| Compound | Case | Method | Remark | Result |
|---|---|---|---|---|
| amorphous InZnO_x (In/Zn = 2/1) | In atom (bonded to 6 O; 3.75 Å from the defect) at an O vacancy (charge +2; the missing O was bonded to 4 In; nearest metals In at 2.1 Å, In at 2.3 Å, In at 2.5 Å, In at 2.6 Å and In at 3.3 Å) | r2SCAN | such values missed their lab check, which had only other elements; a learned potential made the glass | quadrupole coupling C_Q of ¹¹⁵In -134 MHz; field-gradient asymmetry η 0.61 |
| amorphous InGaO_x (In/Ga = 2/1) | In atom (bonded to 5 O; 2.67 Å from the defect) at interstitial H (charge +1; as a hydroxyl; nearest metals Ga at 2.5 Å, In at 2.7 Å, In at 2.8 Å, Ga at 3.1 Å and In at 3.1 Å) | r2SCAN | such values missed their lab check, which had only other elements; a learned potential made the glass; includes a lasting rearrangement of the glass | quadrupole coupling C_Q of ¹¹⁵In 256 MHz; field-gradient asymmetry η 0.46 |
| amorphous mixed oxide of indium, gallium and zinc in the atomic proportions 2:3:1 | In atom (bonded to 5 O; to 6 O without the defect; 2.24 Å from the defect) at an O vacancy holding two H (charge +2; as one H on metal and a hydroxyl; the missing O was bonded to 1 In and 2 Ga; nearest metals Ga at 1.8 Å, In at 2.2 Å, Ga at 2.5 Å, Ga at 3.4 Å and Ga at 3.8 Å) | r2SCAN | such values missed their lab check, which had only other elements; a learned potential made the glass | quadrupole coupling C_Q of ¹¹⁵In 146 MHz; field-gradient asymmetry η 0.17 |
| amorphous mixed oxide of indium, gallium and zinc in the atomic proportions 5:1:3 | In atom (bonded to 5 O at 2.06 to 2.20 Å), melt-quench model no. 5, without defects | r2SCAN with semicore states | such values missed their lab check, which had only other elements; a learned potential made the glass | quadrupole coupling C_Q of ¹¹⁵In 334 MHz |
| amorphous InZnO_x (In/Zn = 1/2) | In atom (bonded to 6 O; 3.99 Å from the defect) at an O vacancy holding one H (charge +1; as H on metal; the missing O was bonded to 4 Zn; nearest metals Zn at 1.8 Å, Zn at 1.8 Å, Zn at 2.0 Å, Zn at 2.4 Å and Zn at 3.1 Å) | HSE06 on r2SCAN geometries | such values missed their lab check, which had only other elements; a learned potential made the glass | quadrupole coupling C_Q of ¹¹⁵In 181 MHz |
| amorphous In-Ga-Zn oxide (In:Ga:Zn = 4:1:1) | In atom (bonded to 6 O; 2.65 Å from the defect) at interstitial H (charge -1; as H on metal; nearest metals In at 1.9 Å, In at 2.0 Å, In at 2.7 Å, In at 2.9 Å and In at 3.5 Å) | HSE06 on r2SCAN geometries | such values missed their lab check, which had only other elements; a learned potential made the glass; usually not the lowest form at this charge | quadrupole coupling C_Q of ¹¹⁵In 96 MHz |
| In2O3 (amorphous) | In atom (bonded to 5 O; to 4 O without the defect; 2.84 Å from the defect) at interstitial H (charge -1; as a hydroxyl; nearest metals In at 2.7 Å, In at 2.8 Å, In at 2.9 Å, In at 3.2 Å and In at 3.7 Å) | HSE06 on r2SCAN geometries | such values missed their lab check, which had only other elements; a learned potential made the glass; metals trap two of the electrons, and in HSE06 such forms are almost never as stable as charge +1 | quadrupole coupling C_Q of ¹¹⁵In 104 MHz |
| amorphous In-Ga-Zn oxide (In:Ga:Zn = 3:1:1) | In atom (bonded to 5 O; 3.26 Å from the defect) at an O vacancy with one H 2.7 Å away (charge -1; as H on metal; the missing O was bonded to 2 In and 1 Ga; the metals nearest to the vacant site are In at 1.5 Å, Ga at 1.7 Å, In at 2.9 Å, Zn at 3.2 Å and In at 3.3 Å) | LAK on r2SCAN geometries | such values missed their lab check, which had only other elements; a learned potential made the glass; metals trap two of the electrons, and in HSE06 such forms are almost never as stable as charge +1; includes a lasting rearrangement of the glass | quadrupole coupling C_Q of ¹¹⁵In -211 MHz |
| amorphous mixed oxide of indium, gallium and zinc in the atomic proportions 5:1:6 | In atom (bonded to 4 O and 1 H; to 5 O without the defect; 2.02 Å from the defect) at interstitial H (charge -1; as H on metal; nearest metals Zn at 1.6 Å, In at 2.0 Å, In at 3.3 Å, In at 3.3 Å and Zn at 3.4 Å) | LAK on r2SCAN geometries | such values missed their lab check, which had only other elements; a learned potential made the glass; usually not the lowest form at this charge | quadrupole coupling C_Q of ¹¹⁵In 276 MHz |
| amorphous InGaO_x (In/Ga = 1/1) | In atom (bonded to 5 O; to 6 O without the defect; 3.44 Å from the defect) at an O vacancy with one H 3.4 Å away (charge -1; as H on metal; the missing O was bonded to 3 In and 1 Ga; the metals nearest to the vacant site are In at 1.5 Å, In at 2.0 Å, Ga at 2.2 Å, In at 3.3 Å and Ga at 3.6 Å) | HSE06 on r2SCAN geometries | such values missed their lab check, which had only other elements; a learned potential made the glass; metals trap two of the electrons, and in HSE06 such forms are almost never as stable as charge +1 | quadrupole coupling C_Q of ¹¹⁵In 328 MHz |
| amorphous InZnO_x (In/Zn = 5/1) | In atom (bonded to 5 O at 2.05 to 2.21 Å), melt-quench model no. 7, without defects | LAK on r2SCAN geometries | such values missed their lab check, which had only other elements; a learned potential made the glass; the sign means little, as η is near 1 | quadrupole coupling C_Q of ¹¹⁵In 130 MHz |
| amorphous InGaO_x (In/Ga = 1/2) | In atom (bonded to 7 O; 3.20 Å from the defect) at an O vacancy holding two H (charge 0; as two H on metals; the missing O was bonded to 2 Ga; nearest metals Ga at 1.7 Å, Ga at 1.9 Å, Ga at 2.6 Å, In at 3.4 Å and In at 3.5 Å) | HSE06 on r2SCAN geometries | such values missed their lab check, which had only other elements; a learned potential made the glass; includes a lasting rearrangement of the glass | quadrupole coupling C_Q of ¹¹⁵In -77 MHz |